Formula  Symmetry  System  Theory  Remark  Result
Si3C  R3m, no. 160  at 10 GPa  r2SCAN  doubtful: the k-mesh, or the interpolation on it, may be too coarse  ab-plane ρ × λ 13.38 10⁻¹⁶ Ω m²; product of resistivity and electron mean free path along the c direction 17.20 10⁻¹⁶ Ω m²
TaMnIr2  I-4m2, no. 119  -  WC  not the ground state  total magnetic moment per atom 0.62 μ_B/atom
HgCdSe2  Cm  -  HSE06  -  cell volume per atom 29.2 Å3/atom
A-type lanthanum oxide  -  applied [1-100]–[0001] shear of +1.8%  LDA  -  strain energy per atom 1.118 meV atom⁻¹; τ 1.272 GPa
niobium indium carbide (Nb2InC)  R3m, no. 160  -  PBEsol  -  basal-plane resistivity due to electron-phonon scattering at room temperature 13.62 μΩ-cm; c-axis resistivity due to electron-phonon scattering at room temperature 53.62 μΩ-cm; electron-phonon coupling strength λ 0.287; electronic MFP λe (T = 300 K) 8.973 nm
Al5As3Sb2  Imm2, no. 44  +2% isotropic strain within the (001) plane  r2SCAN  -  strain energy per atom 6.383 meV atom⁻¹; average of the two in-plane principal stresses (tension taken as positive) 1.974 GPa
AuBS2  I-42d, no. 122  -  SevenNet-0+D3(BJ) (machine-learned potential)  -  formation energy from the elements -0.25 eV/atom
VW  Cmmm, no. 65  -  SevenNet-0 (machine-learned potential)  -  Γ-point frequency of the computational cell's topmost phonon branch 196.1 cm^-1
HfNb2N  P4/nmm, no. 129  +1% isotropic strain within the (001) plane  PET-MAD-S 1.6 (machine-learned potential)  -  cell volume per atom 15.1 Å3/atom
Li2H4O2BrI  Pmm2  -  SevenNet-0+D3(BJ) (machine-learned potential)  -  formation energy from the elements -1.35 eV/atom
Rb3K3Hg3Te2Se  Imm2  -  PBEsol  doubtful  conduction-band effective mass 0.44 m_e
CsInBr2  R-3m, no. 166  -  PET-OMAD-S (machine-learned potential)  -  bulk modulus K 16 GPa
ScZrCoZn  P4mm, no. 99  applied [001]–[100] shear of +3%  mBEEF  -  average DOS within approximately ±0.2 eV of the Fermi level 0.703 states/eV per atom; mean magnitude of the group velocity on the Fermi surface 2.894 10⁵ m/s; spin polarization near the Fermi level -1.11 %; maximum local spin moment 1.509 μ_B
SbNO  P32, no. 145  -  r2SCAN+D3(BJ)  doubtful: it includes the strain energy of another functional's geometry  formation energy from the elements -0.10 eV/atom
Pd2Ni  I4/mmm, no. 139  -  PBEsol  -  total magnetic moment per atom 0.47 μ_B/atom
ZrTiNbN3  P312, no. 149  -  mBEEF  -  formation energy from the elements -1.31 eV/atom
In2AlP2As  P3m1  +1% biaxial strain in the (0001) plane  r2SCAN  -  cell length a 4.163 Å; c lattice constant 10.03 Å; mass per unit volume 4.339 g/cm3; ⟨dNN⟩ 2.482 Å; minimum first-shell coordination distance d_min of Al 2.358 Å; longest center-to-vertex distance in the Al coordination polyhedron 2.516 Å
Ca3Fe2PbO9  P-3m1, no. 164  -  PBEsol+DMFT  -  largest persistent d-electron local moment in the paramagnet 3.005 μ_B; largest unscreened (instantaneous) d-shell local moment 3.261 μ_B
YTaC2  R-3m, no. 166  -  r2SCAN+SOC  -  cell volume per atom 13.1 Å3/atom
Al3AsSb2  I-4m2  -1.5% uniaxial strain along [001]  RS-DDH  -  computed electronic band gap 1.44 eV
MgScRh  P-62m, no. 189  -  PBEsol+DMFT  -  largest persistent d-electron local moment in the paramagnet 0.022 μ_B; largest unscreened (instantaneous) d-shell local moment 1.075 μ_B; effective mass enhancement 1.021
AuBiAs  P3m1, no. 156  -  rMS-RPBEl  -  cell volume per atom 23.5 Å3/atom
AgAlSiSe4  I-4, no. 82  -  TASK  -  hole conductivity effective mass (directional harmonic mean) 1.260 m_e
ZrVN2  Pmma  on the lattice of ZrTiN2  LDA  -  total magnetic moment per atom 0.08 μ_B/atom